With r²SCAN+rVV10, we obtain for an AsGaIn≡As• centre near the interface of Al2O3 on As-terminated In0.5Ga0.5As(001) (1.4 Å into the In0.5Ga0.5As from interface 2, the lower As-terminated (001) face of In0.5Ga0.5As against Al2O3, total charge 0, reaction: As• + NH3 → As-NH2 + H) (remark: one path at one site in one model; the bonds that change differ from those named; the released atom ends up bonded, not free; not checked against measurements) an E_IS − E(DB⁰) − E(NH3, gas) of -1.23 eV and a relative energy of the transition state (zero: separated neutral dangling bond and NH3 gas molecule) of -0.30 eV.

Calculations on a Si dangling bond (three Si back bonds) near the interface of HfO2/SiO2/Si(001) (0.6 Å into the Si from interface 4, the lower (001) face of Si against SiO2, total charge 0, reaction: Si• + NH3 → Si-NH2 + H) with DFT (r2SCAN) (remark: one path at one site in one model; the released atom ends up bonded, not free; the bonds that change differ from those named; not checked against measurements) yield an E_IS − E(DB⁰) − E(NH3, gas) of -0.16 eV and a relative energy of the transition state (zero: separated neutral dangling bond and NH3 gas molecule) of 1.18 eV.

With hybrid DFT (HSE06), we obtain for a threefold-coordinated C atom on a top-layer Si site (three C neighbors, one dangling bond) near the polar 4H-SiC/SiO2 interface in model 4 (0.9 Å into the 4H-SiC from interface 1, the Si face, (0001), of 4H-SiC against SiO2, total charge 0, reaction: among the atoms of C• + NH3, a step that breaks Si-N and forms C-N) (remark: one path at one site in one model; not checked against measurements) an E_IS − E(DB⁰) − E(NH3, gas) of 0.49 eV.

Calculations on a Ga DB backed by three N atoms near the interface of SiO2 with the polar faces of GaN (0.7 Å into the GaN from interface 1, the Ga face, (0001), of GaN against SiO2, total charge 0, reaction: Ga• + NH3 → Ga-NH2 + H) with HISS (remark: one path at one site in one model; the dangling bond's spin starts on another atom; the released atom ends up bonded, not free; not checked against measurements) yield an E_IS − E(DB⁰) − E(NH3, gas) of -0.92 eV, a relative energy of the transition state (zero: separated neutral dangling bond and NH3 gas molecule) of 0.46 eV and a final-state energy, E_FS, with the bare neutral dangling bond and NH3 in the gas phase as the energy zero of 0.39 eV.